crystal & theory & remark & result \\
\hline
Ru adatom on Cu(111) & RPBE & the same calculation in r2SCAN+rVV10 missed its lab check on barriers & hopping diffusion barrier in the easiest direction 0.011 eV \\
single adatom of W on Ta(110) with one quarter of its top-layer sites taken by Si & r²SCAN+rVV10 & not checked against measurements; a lower route may have been missed; the adatom is metastable, as it's lower once it enters or rearranges the surface; the added element's arrangement is assumed & hopping diffusion barrier in the easiest direction 1.926 eV \\
single adatom of Cu on W(110) with one quarter of its top-layer sites taken by Zr & r²SCAN+rVV10 & not checked against measurements; the added element's arrangement is assumed & hopping diffusion barrier in the easiest direction 0.797 eV \\
single adatom of Ru on Mo(110) with one quarter of its top-layer sites taken by Pt & PBEsol & not checked against measurements; the added element's arrangement is assumed & hopping diffusion barrier in the easiest direction 1.087 eV; barrier for exchange with a surface atom 1.004 eV \\
single Pt atom adsorbed on clean GaN(10$\bar{1}$0) & rev-vdW-DF2 & the same calculation in r2SCAN+rVV10 missed its lab check on barriers & hopping diffusion barrier in the easiest direction 0.894 eV; hopping diffusion barrier in the second easiest direction 1.386 eV \\
Hf adatom on Ru(0001) & RPBE & the same calculation in r2SCAN+rVV10 missed its lab check on barriers & hopping diffusion barrier in the easiest direction 0.363 eV \\
single Rh adatom on Rh(111) with a 3:1 Rh:Mg mixed surface layer & r²SCAN+rVV10 & not checked against measurements; the slab's magnetism may be an artefact; the added element's arrangement is assumed & hopping diffusion barrier in the easiest direction 0.844 eV \\
single Ir adatom on Ir(111) with a 3:1 Ir:Mo mixed surface layer & RPBE & not checked against measurements; the added element's arrangement is assumed & hopping diffusion barrier in the easiest direction 0.826 eV \\
Ru adatom on V(110) & r²SCAN+rVV10 & this method missed its lab check on barriers; the slab's magnetism may be an artefact & hopping diffusion barrier in the easiest direction 0.346 eV \\
isolated Co adatom on a monolayer of Ni grown pseudomorphically on Co(0001) & RPBE & not checked against measurements; the added element's arrangement is assumed & hopping diffusion barrier in the easiest direction 0.100 eV \\
single adsorbed bismuth atom on bare (0001)-oriented theta-TaN terminated by its tantalum plane & r²SCAN+rVV10 & this method missed its lab check on barriers; the slab's magnetism may be an artefact & hopping diffusion barrier in the easiest direction 0.405 eV \\